Computed values

With r2SCAN+rVV10, we obtain for an Al atom (in AlCl3; bonded to 3 Cl, and to 2 Si and 2 Ti of the surface) of reacted AlCl3 (inserted into a surface bond) on bare TiSi2 (001) substrate (C54 phase) (0.64 nm⁻² coverage) (remark: the thin slab distorts; the surface is metastable, as it has a lower form; other products may be lower) a shortest bond length Al-Cl of 2.29 Å, a longest bond length Al-Cl of 2.32 Å, a shortest bond length Al-Si (to the surface) of 2.57 Å, a longest bond length Al-Si (to the surface) of 2.65 Å, a shortest bond length Al-Ti (to the surface) of 2.89 Å and a longest bond length Al-Ti (to the surface) of 3.04 Å.
With r2SCAN+rVV10, we obtain for an Al atom (bonded to 3 Cl, and to 3 N of the surface) of intact adsorbed AlCl3 on AlN(0001) with NH3 adsorbed on a quarter of the first-layer Al atoms and NH2 on all the others (1.00 nm⁻² coverage) (remark: the slab has an unscreened polarization field) a shortest bond length Al-Cl of 2.31 Å, a longest bond length Al-Cl of 2.32 Å, a bond length Al-N (to the surface) of 2.05 Å and a height above the adsorbate-free surface's top heavy atom of 1.2 Å.
Calculations on an Al atom (bonded to 3 Cl, and to O of the surface) of intact adsorbed AlCl3 on dried amorphous SiO2, with strained, exposed Si and 1.4 free OH per nm² (coverage 0.69 per nm²) with r2SCAN+rVV10 (remark: one small patch, and a learned potential made the glass; the surface is metastable, as it has a lower form; at best metastable, as a reacted form is lower) yield a shortest bond length Al-Cl of 2.10 Å, a longest bond length Al-Cl of 2.12 Å, a bond length Al-O (to the surface) of 1.91 Å and a height above the adsorbate-free surface's top heavy atom of 0.3 Å.
Calculations on an Al atom (bonded to 3 Cl, and to Si of the surface) of intact adsorbed AlCl3 on adsorbate-free Si(100) with buckled Si-Si dimers in a p(2×2) arrangement (0.85 nm⁻² coverage) with r2SCAN+rVV10 yield a shortest bond length Al-Cl of 2.09 Å, a longest bond length Al-Cl of 2.34 Å, a bond length Al-Si (to the surface) of 2.40 Å and a height above the adsorbate-free surface's top heavy atom of 1.9 Å.
With r2SCAN+rVV10, we obtain for an Al atom (bonded to 3 Cl, and to 3 Cu of the surface) of intact adsorbed AlCl3 on clean Cu(111) surface (1.14 nm⁻² coverage) a shortest bond length Al-Cl of 2.11 Å, a longest bond length Al-Cl of 2.20 Å, a shortest bond length Al-Cu (to the surface) of 2.46 Å, a longest bond length Al-Cu (to the surface) of 2.66 Å and a height above the adsorbate-free surface's top heavy atom of 2.1 Å.